Calculated properties

ωB97M-V//ωB97X-D3(BJ) run on gas-phase ion-pair formation e⁻ + SiCl2(NMe2)2 → SiCl(NMe2)2⁺ + Cl⁻ + e⁻ (remark: not checked against measurements) finished: thermochemical reaction threshold ΔE(0 K) = 7.11 eV
DD-RSH-CAM run on hexagonal cadmium selenide, N_Se finished: d_min(N–Cd), q = -1 = 2.17 Å, displacement of N from the lattice site in charge state -1 = 0.01 Å
RPBE//rev-vdW-DF2 run on the reaction Al(CH3)2Br* → Al(CH3)Br* + CH3* on Al-terminated γ-TiAl(110) (remark: this method puts whole depositions too far uphill) finished: reaction energy at infinite separation of the adsorbed species = -0.15 eV
r²SCAN run on In-Ga-Zn oxide (amorphous, 1:1:4 metal atomic ratio), Zn atom (bonded to 5 O; to 4 O without the defect; 2.40 Å from the defect) at interstitial H (charge -1; as a hydroxyl; nearest metals Zn at 2.4 Å, Zn at 2.4 Å, Ga at 3.1 Å, In at 3.4 Å and Ga at 3.4 Å) (remark: such values missed their lab check; a learned potential made the glass; metals trap two of the electrons, and in HSE06 such forms are almost never as stable as charge +1) finished: ⁶⁷Zn NQCC (C_Q) = 16.2 MHz, asymmetry parameter of the nuclear quadrupole interaction = 0.29
PBE0-D3(BJ)/SMD//B3LYP-D4 with no outer waters run on the aqueous equilibrium [Au(H2O)4]³⁺ + C6H5N3 ⇌ [Au(C6H5N3)(H2O)3]³⁺ + H2O, ligand, in any protonation state: benzotriazole (remark: the same calculation in ωB97M-V/SMD missed its lab check; the method's mean absolute error on like measurements is 8.8 log units) finished: log10 of the stability constant at 25 °C = 13.8
rev-vdW-DF2 run on CH2CHCC adsorbed on Si-terminated PtSi(011) (axes b < a < c) (remark: the surface itself rearranges) finished: total net Bader charge summed over the adsorbate atoms = -1.83 e, change in work function due to adsorption of one adsorbate per 1.58 nm² = -0.30 eV, upper end of the adsorbate's harmonic vibrational spectrum = 3004 cm^-1
PBE0-D3(BJ)//ωB97X-D3(BJ) run on gaseous MoO2I2, name: diiododioxomolybdenum (remark: not checked against measurements) finished: first vertical ionization energy = 9.79 eV, adiabatic ionization energy (AIE) = 9.81 eV, EA (adiabatic) = 2.85 eV
r2SCAN+rVV10 run on F* on GaN(10-10) (1 NH2 per top-layer Ga, 1 H per top-layer N), adsorbate surface density 1.01 × 10¹⁸ m⁻² (remark: at best metastable, as a reacted form is lower in r2SCAN+rVV10) finished: q_ads (Bader, net) = -0.83 e, vacuum level shift upon adsorption = 0.24 eV, adsorbate magnetic moment, Hirshfeld spin analysis, magnitude = 0.00 Bohr magnetons
r2SCAN+rVV10 run on scandium-doped Hf0.5Zr0.5O2, monoclinic P21/c polymorph, 12.5% cation-site substitution, 3.12% of O sites vacant as compensation, relaxed lattice parameters and positions (zero stress), one Hf14Zr14Sc4O62 SQS, no configurational averaging (remark: not checked against measurements) finished: total energy relative to the ferroelectric orthorhombic phase (Pca21) = -32.9 meV per formula unit
rev-vdW-DF2 run on the reaction Rh(cyclo[CCHCHCHCH])(C2H4)2* → Rh(C2H4)2* + cyclo[CCHCHCHCH]* on Si-terminated MnP-type RhSi(011) (axes b < a < c) (remark: the saddle has no imaginary mode on a rigid slab; the barrier may be too low, as DFT didn't follow the whole path) finished: Rh-C bond length in the transition state (breaking bond) = 2.72 Å, net Bader charge of the adsorbate at the transition state = -2.28 e, zero-point energy correction to the forward activation energy = -0.05 eV
ωB97M-V/C-PCM//B3LYP-D4 run on aqueous cleavage of the Ge-Ge bond of GeH2(GeH3)-GeH3 (a cluster model of germanium) by water (helped by ethylenediamine), microsolvated by 3 additional H2O, c(etchant) = 1 mol/L, direct path without an adduct (remark: this method missed its lab check; no saddle was found, so a constrained structure stands in for it) finished: Gibbs energy of the first transition state relative to the separated reactants (Ge-O forms, Ge-Ge breaks and 2 H transfers, 25 °C) = 127.9 kJ/mol
r2SCAN+rVV10 run on HF on the bare NiO(100) surface, adsorbed as the whole molecule, 0.73 per square nanometre (remark: no Hubbard U; at best metastable, as a reacted form is lower in r2SCAN+rVV10) finished: E_def(surface) = 0.16 eV, adsorbate preparation energy = 0.53 eV, interaction energy between the deformed adsorbate and the deformed surface = -1.41 eV, nonlocal dispersion contribution to the adsorption energy = -0.09 eV, ZPE change on adsorption = 0.02 eV, highest normal-mode wavenumber of the adsorbate in the harmonic approximation = 1638 cm^-1
HSE06 run on diamond cubic Si (Fd-3m), Al on Si's site next to Zn on Si's site, charge 0, spin 1/2, about Cs symmetry, nucleus: Si with 3 Si at 2.34 to 2.37 Å and 1 Al at 2.41 Å, 4.52 Å from the atom with the most spin, mean of 2 alike (remark: the cell is far too small for this state; the isotropic part lacks core polarization) finished: smallest-magnitude principal value of the ²⁹Si hyperfine tensor = -0.52 MHz, ²⁹Si principal hyperfine coupling constant (intermediate in magnitude) = -0.54 MHz, ²⁹Si principal hyperfine coupling constant of largest magnitude = -11.0 MHz
B2GP-PLYP-D3(BJ)//ωB97X-D3(BJ) run on Cu⁻ + PF3 channel in DEA to Cu(PF3) in the gas phase (remark: not checked against measurements) finished: thermochemical reaction threshold ΔE(0 K) = -0.72 eV
RPBE//rev-vdW-DF2 run on reaction Mo(CH2CHCH2)Cp(CO)2* + H* → MoCp(CO)2* + CH3CHCH2* on Mo(110) (remark: this method puts whole depositions too far uphill) finished: reaction energy at infinite separation of the adsorbed species = -1.01 eV
r²SCAN run on In-Ga-Zn oxide (amorphous, 2:1:2 metal atomic ratio), 14 non-hydroxyl O atoms (those within 4 Å of the defect) at interstitial H (charge +1; as a hydroxyl; nearest metals Ga at 2.4 Å, In at 2.4 Å, In at 2.7 Å, Zn at 2.8 Å and Zn at 3.0 Å) (remark: not checked against measurements; a learned potential made the glass; without the cell's charged background, about 0.2 eV higher per unit of positive charge) finished: site-averaged initial-state O 1s CLBE shift relative to the same sites without the defect = 0.14 eV